{"compound": "Q³ α-cristobalite SiO2(101) surface (4.9 SiOH nm⁻²)", "system": "band of the skeletal bend at CH bonded to two C and Ir (mixed with the antisymmetric Ir-C stretch of CH bonded to two C and Ir; the lower in wavenumber of 2 such; one mode per cell) at the reacting site after the step O-H* + Ir(EtCp)(cod) → O-Ir(cod)* + EtCpH (cod = 1,5-cyclooctadiene), slab model with a cell area of 1.6 nm²", "method": "r2SCAN+rVV10", "remark": "such values missed their lab check in r2SCAN+rVV10; the product may have lower forms", "harmonic wavenumber [cm⁻¹]": 616, "ω_harm (D in place of H) [cm⁻¹]": 538}
{"compound": "a-Ga-Zn-O (cation ratio Ga:Zn = 2:1)", "system": "O atom (neighbours Ga at 1.82 Å (which has 4 O), Ga at 1.89 Å (5 O), Zn at 2.09 Å (4 O)), pristine, quenched model 3, 1 eV broadening, energies calibrated against the measured ZnO peak", "method": "LAK with a full core hole on r2SCAN geometries", "remark": "such values missed their lab check; a learned potential made the glass", "oxygen K-edge XAS onset (0.25 Mb cross-section threshold) [eV]": 532.07, "O K-edge XAS centroid (528–548 eV) [eV]": 539.01, "1st peak energy in O K-XANES (of 3 peaks) [eV]": 533.9, "O K-edge XAS peak position (peak 2 of 3) [eV]": 539.2, "energy of the 3rd of 3 peaks in the O K-edge XAS spectrum [eV]": 542.7}
{"compound": "reaction of SiCl(CH3)3 with CH3CH2OH to form Si(CH3)3(OCH2CH3) and HCl in the gas phase", "method": "CCSD(T)//ωB97X-D3(BJ)", "remark": "the same calculation in ωB97M-V missed its lab check on activation energies", "ΔH‡ (298 K, singlet path, vs. separated reactants) [kJ/mol]": 91.2}
{"compound": "vacant S site near the amorphous HfO2/monolayer MoS2 interface", "system": "1.5 Å into the monolayer MoS2 from interface 1, at a site bonded to 3 Mo, Fermi level at the VBM of monolayer MoS2, against orthorhombic S8", "method": "HSE06+D3(BJ)", "remark": "one site in one model; a nearby site is lower; a lower state of another sort isn't counted; a broken-symmetry spin state; not checked against measurements", "E_f (q = -1) [eV]": 5.02}
{"compound": "β-Si3N4(0001) with 6.0 NH2 and 6.0 NH per nm²", "system": "reaction N-SiH(NMe2)2* + NH2 → N-SiH(NMe2)(NMeCH2)* + NH3 (hydrogen abstraction by a radical; following N-H* + SiH(NMe2)3 → N-SiH(NMe2)2* + HNMe2; the grafted Si is bonded to one NH of the surface), 1.50 nm² cell", "method": "r2SCAN+rVV10", "remark": "not checked against measurements; no other adsorption site was searched", "E_ads before reaction (negative = bound) [eV]": -0.14}
{"compound": "a-InGaZnO (In:Ga:Zn = 3:1:1)", "system": "O atom (bonded to 4 In; 3.84 Å from the defect) at an O vacancy with one H 2.2 Å away (charge -1; as H on metal; the missing O was bonded to 2 In and 1 Zn; the metals nearest to the vacant site are In at 1.6 Å, Zn at 1.7 Å, In at 2.4 Å, Ga at 3.3 Å and In at 3.5 Å)", "method": "LAK on r2SCAN geometries", "remark": "such values missed their lab check; a learned potential made the glass; it may ionize in a larger cell; metals trap two of the electrons, and in HSE06 such forms are almost never as stable as charge +1", "¹⁷O QCC (C_Q) [MHz]": -1.80}
{"compound": "a-InGaZnO (In:Ga:Zn = 4:1:1)", "system": "O atom (bonded to 4 In; 3.81 Å from the defect) at an O vacancy holding one H (charge -1; as H on metal; the missing O was bonded to 4 In; nearest metals In at 1.6 Å, In at 2.0 Å, In at 2.3 Å, In at 2.7 Å and In at 3.8 Å)", "method": "LAK on r2SCAN geometries", "remark": "such values missed their lab check; a learned potential made the glass; it may ionize in a larger cell; metals trap two of the electrons, and in HSE06 such forms are almost never as stable as charge +1", "¹⁷O QCC (C_Q) [MHz]": -1.61}
{"compound": "a-InGaZnO (In:Ga:Zn = 5:1:3)", "system": "In atom (bonded to 5 O; 3.41 Å from the defect) at an O vacancy holding two H (charge 0; as two H on metals; the missing O was bonded to 2 In, 1 Ga and 1 Zn; nearest metals Zn at 2.1 Å, Ga at 2.1 Å, In at 2.2 Å, In at 2.3 Å and In at 3.4 Å)", "method": "r2SCAN meta-GGA", "remark": "not checked against measurements; a learned potential made the glass; with the core hole its sign may differ", "initial-state In 1s core-level shift (CLS) from the mean In binding energy in the defect-free film [eV]": 0.23, "defect-induced initial-state shift in the In 1s binding energy of the same atom [eV]": 0.01}
{"compound": "ordered Hf0.5Zr0.5O2", "space_group": "Pc, No. 7", "system": "N–Y defect pair (N_{O}–Y_{Zr}), C1-symmetry defect of charge +2 at a 3-fold coordinated oxygen site, polar orthorhombic structure with alternating (001) layers of hafnium and zirconium", "method": "r2SCAN meta-GGA", "remark": "the structure may be metastable in r2SCAN", "mean N–O distance (defect N to 2 O neighbours) [Å]": 1.470, "net integrated spin magnetization [Bohr magnetons]": 0}
{"compound": "a-Ga-Zn-O (cation ratio Ga:Zn = 1:5)", "system": "O atom (of those within 4 Å) whose 1s level changes most at an O vacancy (charge 0)", "method": "LAK with a full core hole on r2SCAN geometries", "remark": "such values missed their lab check; a learned potential made the glass; some sites include a lasting rearrangement of the glass", "centroid of the O K-edge X-ray absorption spectrum from 528 to 548 eV, broadened by 1 eV, aligned to the experimental peak of ZnO and averaged over the 8 O sites coordinated by 1 Ga and 2 Zn [eV]": 538.67, "centroid of the O K-edge X-ray absorption spectrum from 528 to 548 eV, broadened by 1 eV, aligned to the experimental peak of ZnO and averaged over the 6 O sites coordinated by 1 Ga and 3 Zn [eV]": 538.64, "center of gravity of the O K-edge absorption from 528 to 548 eV (mean of the 3 sites coordinated to 3 Zn, 1 eV broadening, energy scale calibrated to the measured ZnO peak) [eV]": 538.60, "center of gravity of the O K-edge absorption from 528 to 548 eV (mean of the 9 sites coordinated to 4 Zn, 1 eV broadening, energy scale calibrated to the measured ZnO peak) [eV]": 538.66, "O K-edge XANES onset energy shift with respect to the same atom in the defect-free host, 28-site average [eV]": -0.28, "shift of the O K-edge absorption threshold with respect to the same atom in the absence of the defect, minimum across 28 sites [eV]": -0.68}
{"compound": "a-WO3", "system": "reaction W-O + H2S → W-SH + H-O of one molecule with one W-O bond, for one representative 2.02 Å W–O bond, attacked W coordinated by 5 O, leaving O by 2 W, W–O–W angle 170°", "method": "r2SCAN+rVV10", "remark": "a learned potential made the glass; other bonds change too; its cells are open ones, with large voids; the attacked bond doesn't fully break", "zero-point contribution to the energy of reaction (referenced to the isolated molecule and pristine glass) [eV]": 0.15}
{"compound": "Ta/Li co-substituted anatase TiO2 with 3 Ta and 1 Li on the Ti sublattice per 16 f.u.", "system": "lowest-energy configuration found, zero stress, space group Pmm2, ideal anatase axes a ≤ b", "method": "PBEsol on r2SCAN+rVV10 geometries", "remark": "not checked against measurements", "site-averaged aa component of the Ti Born effective charge tensor [e]": 6.57, "bb component of the Born effective charge tensor averaged over Ti sites [e]": 6.20, "average dynamical effective charge of titanium in the c direction [e]": 5.50, "site-averaged aa component of the Ta Born effective charge tensor [e]": 6.68, "bb component of the Born effective charge tensor averaged over Ta sites [e]": 7.96, "average dynamical effective charge of tantalum in the c direction [e]": 6.61}
{"compound": "atomic H adsorbed on Rh(211) precovered with 2.2 hfac per nm²", "system": "1.78 nm² cell, hfac: hexafluoroacetylacetonate", "method": "rev-vdW-DF2", "remark": "this method missed its lab check on clean surfaces; the layer rearranges into a lower form than its reference; the search may have missed a lower arrangement of the layer", "formation energy with H2(g) as the reference state [eV]": -0.45}
{"compound": "an extra O atom in amorphous Ni55W45", "system": "in one cell, at the highest saddle of the easiest endless path, with nearby atoms Ni 1.85, W 2.01, W 2.10, W 2.25 Å away, without zero-point energy", "method": "PBEsol on rescaled r2SCAN geometries", "remark": "not checked against measurements; the glass itself settled at a site, which makes this unsure; a cell of the glass isn't fully settled; the settled glass's own saddles weren't calculated, which makes the barrier unsure; a most stable site has a host atom moved to another place, and a lower one may have been missed; for H in metallic glasses such barriers are mostly above the measured ones; a learned potential made the glass", "activation energy of the diffusion coefficient [eV]": 2.20}
{"compound": "Hf substituted at the Pd position in non-crystalline Pd80Si20", "system": "arithmetic mean over sites", "method": "PBEsol on r2SCAN geometries", "remark": "not checked against measurements; a learned potential made the glass; sites were chosen for an easy hop of the host's atom", "jump barrier into an adjacent palladium vacancy [eV]": 0.48}
{"compound": "amorphous HfO2 bearing 6.7 OH groups per square nanometer", "system": "surface Hf atom (bonded to 6 O, and to N of the adsorbate; 3.1 Å below the adsorbate-free surface's top heavy atom; one of 2 alike) beside intact adsorbed NH, surface coverage 0.84 nm⁻²", "method": "r2SCAN ΔSCF on r2SCAN+rVV10 geometries", "remark": "its lab check passed, but had no case like this; one small patch, and a learned potential made the glass; its calibration, in a metal, may not carry over; a bond of the surface opens; less sure for a transition metal in a compound", "Hf 4f7/2 BE (vs. E_vac of the adsorbate-free surface, one-point calibration to experiment) [eV]": 20.57}
{"compound": "SnF4(001)", "system": "ligand transfer F* + TiCl4 → Cl* + TiFCl3, which hands Cl to a top Sn atom (originally bonded to 6 F; already with 1 Cl in place of as many F), 1.65 nm² cell", "method": "ωB97M-V//r2SCAN+rVV10", "remark": "not checked against measurements; the product has a lower form", "ΔEr from isolated reactants to desorbed products [eV]": 1.40, "E_des of the gaseous product [eV]": 1.19}
{"compound": "Na substituted at the Ru position in non-crystalline Ru80P20", "system": "arithmetic mean over sites", "method": "RPBE on r2SCAN geometries", "remark": "not checked against measurements; a learned potential made the glass", "substitution energy relative to bulk Na and bulk Ru [eV]": 1.70}
{"compound": "SiH2Br2* dissociation to SiH2Br* + Br* at the (321) surface of molybdenum", "method": "rev-vdW-DF2", "remark": "not checked against measurements", "ΔE_rxn (species adsorbed separately) [eV]": -3.30}
{"compound": "one Cd atom on free-standing monolayer 1H-WSe2 with two neighbouring Se vacancies in the upper face", "system": "where it lands from above, in a periodic sheet of 79 atoms", "method": "HSE06+rVV10 on r2SCAN+rVV10 geometries", "E_HOMO vs. vacuum level on the side with the atom [eV]": -4.96, "lowest unoccupied molecular orbital (LUMO) energy with respect to the vacuum on the atom's side of the sheet [eV]": -3.99}
{"compound": "CHCHCHCHC adsorbed on Al/Cu-terminated η2-CuAl(001) (axes b < c < a)", "method": "rev-vdW-DF2", "remark": "this method missed its lab check", "formation energy w.r.t. CH4(g) + H2(g) [eV]": 6.17}
{"compound": "OH-terminated amorphous InGaZnO4 (restructured, HCl uptake of 5.2 molecules nm⁻²)", "system": "in-plane supercell area: 1.16 nm2", "method": "r2SCAN+rVV10", "remark": "a rebuilt layer, which a real surface needn't reach; one patch of a glass that a learned potential made", "mean Bader charge of lifted surface O bonded to 1 H from the added atoms, after modification [e]": -1.21}
{"compound": "Al", "space_group": "Fm-3m, No. 225", "system": "Co diffusion via vacancies, replacing aluminum, with an aluminum-site vacancy as its partner", "method": "optB86b-vdW on r2SCAN geometries", "remark": "not checked against measurements", "migration barrier in all three dimensions [eV]": 1.33, "highest saddle-point energy for solute jumps, relative to the most stable solute–vacancy pair [eV]": 1.33, "Eb(solute–vacancy), with Eb > 0 for attraction [eV]": -0.01}
{"compound": "Si-substituted cubic BN (F-43m) ([Si] = 2.7×10²¹ cm⁻³, 3.12% of N sites)", "system": "neutral impurities periodically arranged on sites of 3m symmetry, undoped crystal's r2SCAN cell dimensions, no spin-orbit interaction", "method": "HSE06 on r2SCAN geometries", "remark": "not checked against measurements; another form is close in energy, and other methods may prefer it; one dopant per cell can't show mixed charge states", "no. of free carriers per dopant (host conduction or valence band)": 0.00}
{"compound": "Sb2Te3", "system": "primary knock-on antimony atom, tetradymite structure, 6-fold coordinated by Te, 140-atom supercell at 0 K, r2SCAN+rVV10 lattice constants, recoil ~3° from [10-10] and 42° from a bond direction, impact parameter 2.1 Å with the Te atom 2.4 Å ahead, single trajectory at 9.95 eV recoil energy", "method": "r2SCAN molecular dynamics", "excess potential energy over the defect-free crystal at t = 8.03 fs [eV]": 0.22, "excess potential energy over the defect-free crystal at t = 10.9 fs [eV]": 0.39, "excess potential energy over the defect-free crystal at t = 16.71 fs [eV]": 0.91, "excess potential energy over the defect-free crystal at t = 22.72 fs [eV]": 1.66, "excess potential energy over the defect-free crystal at t = 35.83 fs [eV]": 3.51, "excess potential energy over the defect-free crystal at t = 51.38 fs [eV]": 4.08}
{"compound": "the aqueous cleavage of the Si-N bond of SiF3-NHCH3 (a cluster model of SiCN) by HF", "system": "3 further explicit waters, etchant at 1 mol/L, associative path", "method": "ωB97M-V/SMD//B3LYP-D4", "remark": "this method missed its lab check; in ωB97M-V/SMD it lies below a neighboring minimum, so is no barrier from that side", "relative Gibbs energy of TS2 (2 H transfers, 25 °C, separated reactants = 0) [kJ/mol]": -4.6}
{"compound": "TiN/o-HfO2/TiN stack in short circuit ((001)-oriented Pca2_1 film, Ti-terminated (111) electrodes)", "system": "8 cation planes thick, rock-salt TiN strained to fit the film, abrupt single-domain model, polarization counted from cubic fluorite, with 1/2 O added and 1/2 H added for each outermost cation at its top interface, polarized toward the top interface", "method": "LDA on r2SCAN+rVV10 geometries", "remark": "not checked against measurements", "out-of-plane internal field E_int in the film (positive if parallel to the polarization) [MV/cm]": 0.6}
{"compound": "polar o-phase ZrO2 (Pca21, No. 29) with anion-site fractions of 3.12% N and 3.12% Cl", "system": "mechanically free Zr32O60N2Cl2 cell, single-domain switching by way of Pbcm, oxygen traversing the cation layers", "method": "DFT-LDA", "remark": "not checked against measurements", "transition-state energy for polarization switching, relative to the initial polar state [meV per formula unit]": 113.6, "E_reversed − E_initial (dopants fixed in place) [meV per formula unit]": 6.2, "c-axis spontaneous polarization, half the polarization change on switching [μC cm⁻²]": 62.2}
{"compound": "wet-etch step in which HF, with H3O⁺ present, breaks the Si-Si bond of Si(OH)2-Si on an edge of a ten-atom silicon cluster terminated by H (cluster model of the (100) Si face), in aqueous solution", "system": "associative reaction path, 1 M etchant as a preformed complex, 3 added explicit waters", "method": "ωB97M-V/C-PCM//B3LYP-D4", "remark": "this method missed its lab check; a lower path may exist", "Gibbs free energy barrier at 25 °C (largest rise from the reactants or any preceding minimum) [kJ/mol]": 103.0, "log10 of the reaction rate per bond in 1/s from the Eyring equation at 25 °C with the preassociated etchant complex at 1 M": -5.2}
{"compound": "monolayer NbOI2 in the NbOI2-type structure", "system": "+4% strain on the halogen-bridged axis, other lattice vector held, relaxed from a polar initial guess", "method": "DFT (PBEsol)", "remark": "not checked against measurements; it has no polar well", "lattice constant along the metal-oxygen chain axis [Å]": 3.860, "halogen-bridged-axis lattice constant [Å]": 7.765, "out-of-plane distance Δz between the two surface atomic planes [Å]": 4.48, "metal dimerization, long minus short metal-metal distance across the halogen bridges [Å]": 1.293, "2D stress σ along the M–O–M chain axis, positive for tension [N/m]": 0.24, "2D stress parallel to the halogen-bridged axis (+ = tension) [N/m]": 2.37}
{"compound": "adsorbate-free Ni(111) surface", "system": "ordered monolayer of the amine C18H39N (R-NH2 → RNH2*, R = octadecyl)", "method": "rev-vdW-DF2", "remark": "not checked against measurements; a small difference, which magnifies errors", "ΔE_rxn per additional molecule for a coverage change from 3.85 to 4.81 nm⁻² (exothermic if negative) [eV]": -2.2, "ΔE_rxn per additional molecule for a coverage change from 4.81 to 5.50 nm⁻² (exothermic if negative) [eV]": -1.8}
{"compound": "Ti2AlC", "space_group": "P63/mmc, No. 194", "system": "P interstitial migration, fast-diffusion direction, parallel to the (001) plane", "method": "r2SCAN+rVV10 + harmonic transition-state theory on rescaled r2SCAN geometries and vibrations", "remark": "not checked against measurements; most of the impurity would be trapped at vacancies, so a measured diffusivity would be lower", "log10 of the diffusion coefficient in m²/s at 100 °C": -12.1, "log10 of the diffusion coefficient in m²/s at 400 °C": -9.5, "log10 of the diffusion coefficient in m²/s at 800 °C": -8.2, "activation energy for diffusion from the Arrhenius slope at 400 °C [eV]": 0.44, "log₁₀[D₀/(m² s⁻¹)] at 400 °C": -6.2}